DFT results

According to r2SCAN with semicore states, a Zn atom (bonded to 4 O at 1.91 to 2.07 Å) in In-Ga-Zn oxide (amorphous, 1:1:2 metal atomic ratio) (defect-free, quenched sample 2) (remark: such values missed their lab check; a learned potential made the glass) has a ⁶⁷Zn quadrupole coupling constant (C_Q) of 21.4 MHz.
At the r2SCAN meta-GGA level, a Zn atom (neighbours O at 1.90, 1.97 and 2.03 Å; H at 1.71 Å; nearest metal Ga at 2.93 Å; 1.71 Å from the defect) at an O vacancy holding two H (charge 0; as two H on metals; the missing O was bonded to 2 In, 1 Ga and 1 Zn; nearest metals In at 2.1 Å, Zn at 2.2 Å, Ga at 2.3 Å, In at 2.6 Å and Zn at 3.0 Å) in amorphous InGaZnO4 (remark: such values missed their lab check; a learned potential made the glass) shows a ⁶⁷Zn quadrupole coupling constant (C_Q) of -22.0 MHz and a quadrupolar asymmetry of 0.49.
At the r2SCAN meta-GGA level, a Zn atom (bonded to 4 O; to 3 O without the defect; 3.78 Å from the defect) at an O vacancy (charge 0; the missing O was bonded to 4 Zn; nearest metals Zn at 1.5 Å, Zn at 1.6 Å, Zn at 2.3 Å, Zn at 2.4 Å and Zn at 3.6 Å) in amorphous Ga-Zn oxide (Ga:Zn = 1:5) (remark: such values missed their lab check; a learned potential made the glass) shows a ⁶⁷Zn quadrupole coupling constant (C_Q) of 40.3 MHz and a quadrupolar asymmetry of 0.75.
At the r2SCAN meta-GGA level, a Zn atom (bonded to 5 O at 1.93 to 2.40 Å) in amorphous gallium zinc oxide with an atomic Ga:Zn ratio of 1:1 (defect-free, quenched sample 1) (remark: such values missed their lab check; a learned potential made the glass; the sign means little, as η is near 1) shows a ⁶⁷Zn quadrupole coupling constant (C_Q) of 15.8 MHz and a quadrupolar asymmetry of 0.91.
At the r2SCAN meta-GGA level, a Zn atom (bonded to 5 O at 2.02 to 2.31 Å) in amorphous In-Ga-Zn oxide (In:Ga:Zn = 1:3:6) (defect-free, quenched sample 1) (remark: such values missed their lab check; a learned potential made the glass) shows a ⁶⁷Zn quadrupole coupling constant (C_Q) of -16.7 MHz and a quadrupolar asymmetry of 0.65.
According to LAK on r2SCAN geometries, a Zn atom (neighbours O at 1.94, 1.98 and 2.01 Å; H at 1.62 Å; nearest metal Zn at 2.88 Å; 1.62 Å from the defect) at an O vacancy holding one H (charge -1; as H on metal; the missing O was bonded to 1 In and 3 Zn; nearest metals Zn at 1.6 Å, Zn at 1.8 Å, In at 2.0 Å, Zn at 2.1 Å and Zn at 3.5 Å) in In-Ga-Zn oxide (amorphous, 1:1:4 metal atomic ratio) (remark: such values missed their lab check; a learned potential made the glass; it may ionize in a larger cell; metals trap two of the electrons, and in HSE06 such forms are almost never as stable as charge +1) has a ⁶⁷Zn quadrupole coupling constant (C_Q) of 15.4 MHz and a quadrupolar asymmetry of 0.52.
At the HSE06 on r2SCAN geometries level, a Zn atom (bonded to 5 O; 2.91 Å from the defect) at interstitial H (charge -1; as a hydroxyl; nearest metals Ga at 2.3 Å, Ga at 2.8 Å, In at 2.9 Å, Zn at 2.9 Å and In at 3.3 Å) in In-Ga-Zn oxide (amorphous, 2:2:1 metal atomic ratio) (remark: such values missed their lab check; a learned potential made the glass; metals trap two of the electrons, and in HSE06 such forms are almost never as stable as charge +1; includes a lasting rearrangement of the glass) shows a ⁶⁷Zn quadrupole coupling constant (C_Q) of -20.7 MHz.
According to HSE06 on r2SCAN geometries, a Zn atom (bonded to 4 O; to 3 O without the defect; 3.89 Å from the defect) at an O vacancy holding two H (charge +2; as one H on metal and a hydroxyl; the missing O was bonded to 2 In and 2 Zn; nearest metals Zn at 1.8 Å, Zn at 2.3 Å, In at 2.5 Å, In at 2.6 Å and Zn at 2.8 Å) in amorphous indium zinc oxide with an atomic In:Zn ratio of 1:3 (remark: such values missed their lab check; a learned potential made the glass) has a ⁶⁷Zn quadrupole coupling constant (C_Q) of 47.3 MHz.
At the r2SCAN meta-GGA level, a Zn atom (bonded to 4 O; to 5 O without the defect; 3.87 Å from the defect) at interstitial H (charge -1; as a hydroxyl; nearest metals Zn at 2.7 Å, Ga at 2.7 Å, Zn at 2.7 Å, In at 2.8 Å and In at 3.0 Å) in In-Ga-Zn oxide (amorphous, 4:2:3 metal atomic ratio) (remark: such values missed their lab check; a learned potential made the glass; metals trap two of the electrons, and in HSE06 such forms are almost never as stable as charge +1; includes a lasting rearrangement of the glass) shows a ⁶⁷Zn quadrupole coupling constant (C_Q) of 15.8 MHz and a quadrupolar asymmetry of 0.56.
According to r2SCAN meta-GGA, a Zn atom (bonded to 4 O; 3.61 Å from the defect) at an O vacancy (charge +2; the missing O was bonded to 4 Zn; nearest metals Zn at 1.7 Å, Zn at 2.1 Å, Zn at 2.9 Å, Zn at 2.9 Å and Zn at 3.0 Å) in amorphous In-Zn oxide (In:Zn = 1:5) (remark: such values missed their lab check; a learned potential made the glass; the sign means little, as η is near 1) has a ⁶⁷Zn quadrupole coupling constant (C_Q) of 24.1 MHz and a quadrupolar asymmetry of 0.91.
According to LAK on r2SCAN geometries, a Zn atom (bonded to 4 O; 2.60 Å from the defect) at interstitial H (charge -1; as a hydroxyl; nearest metals Zn at 2.6 Å, In at 2.8 Å, In at 2.9 Å, In at 3.1 Å and In at 3.1 Å) in In-Ga-Zn oxide (amorphous, 5:1:3 metal atomic ratio) (remark: such values missed their lab check; a learned potential made the glass; metals trap two of the electrons, and in HSE06 such forms are almost never as stable as charge +1; includes a lasting rearrangement of the glass) has a ⁶⁷Zn quadrupole coupling constant (C_Q) of 26.3 MHz.
At the LAK on r2SCAN geometries level, a Zn atom (bonded to 4 O; 3.23 Å from the defect) at interstitial H (charge -1; as H on metal; nearest metals Zn at 1.7 Å, In at 2.0 Å, Ga at 2.9 Å, Zn at 2.9 Å and Zn at 3.2 Å) in amorphous In-Ga-Zn oxide (In:Ga:Zn = 3:1:2) (remark: such values missed their lab check; a learned potential made the glass; usually not the lowest form at this charge) shows a ⁶⁷Zn quadrupole coupling constant (C_Q) of 17.7 MHz.
According to HSE06 on r2SCAN geometries, a Zn atom (bonded to 5 O; to 4 O without the defect; 2.67 Å from the defect) at interstitial H (charge -1; as a hydroxyl; nearest metals Ga at 2.4 Å, Zn at 2.7 Å, Ga at 2.9 Å, In at 3.1 Å and In at 3.2 Å) in In-Ga-Zn oxide (amorphous, 1:3:2 metal atomic ratio) (remark: such values missed their lab check; a learned potential made the glass; metals trap two of the electrons, and in HSE06 such forms are almost never as stable as charge +1; includes a lasting rearrangement of the glass) has a ⁶⁷Zn quadrupole coupling constant (C_Q) of 19.7 MHz.
At the LAK on r2SCAN geometries level, a Zn atom (bonded to 4 O at 1.91 to 2.14 Å) in amorphous indium zinc oxide with an atomic In:Zn ratio of 1:2 (defect-free, quenched sample 2) (remark: such values missed their lab check; a learned potential made the glass) shows a ⁶⁷Zn quadrupole coupling constant (C_Q) of 27.1 MHz.
According to HSE06 on r2SCAN geometries, a Zn atom (bonded to 4 O; 2.49 Å from the defect) at an O vacancy holding two H (charge 0; as two H on metals; the missing O was bonded to 3 In and 1 Ga; nearest metals Ga at 1.9 Å, In at 2.3 Å, In at 2.6 Å, In at 2.6 Å and Ga at 3.3 Å) in In-Ga-Zn oxide (amorphous, 2:1:2 metal atomic ratio) (remark: such values missed their lab check; a learned potential made the glass) has a ⁶⁷Zn quadrupole coupling constant (C_Q) of 29.1 MHz.
According to HSE06 on r2SCAN geometries, a Zn atom (bonded to 4 O; 3.28 Å from the defect) at interstitial H (charge -1; as H on metal; nearest metals In at 1.9 Å, Zn at 1.9 Å, Zn at 2.4 Å, In at 2.5 Å and Ga at 3.2 Å) in In-Ga-Zn oxide (amorphous, 5:1:6 metal atomic ratio) (remark: such values missed their lab check; a learned potential made the glass; usually not the lowest form at this charge) has a ⁶⁷Zn quadrupole coupling constant (C_Q) of 25.7 MHz.
At the HSE06 on r2SCAN geometries level, a Zn atom (bonded to 4 O; 3.46 Å from the defect) at an O vacancy (charge 0; the missing O was bonded to 1 Ga and 3 Zn; nearest metals Zn at 1.5 Å, Ga at 1.7 Å, Zn at 2.0 Å, Zn at 3.1 Å and Zn at 3.2 Å) in amorphous gallium zinc oxide with an atomic Ga:Zn ratio of 1:2 (remark: such values missed their lab check; a learned potential made the glass) shows a ⁶⁷Zn quadrupole coupling constant (C_Q) of 17.9 MHz.
At the r2SCAN with semicore states level, a Zn atom (bonded to 5 O at 2.00 to 2.21 Å) in In-Ga-Zn oxide (amorphous, 2:1:1 metal atomic ratio) (defect-free, quenched sample 6) (remark: such values missed their lab check; a learned potential made the glass; the sign means little, as η is near 1) shows a ⁶⁷Zn quadrupole coupling constant (C_Q) of -17.5 MHz.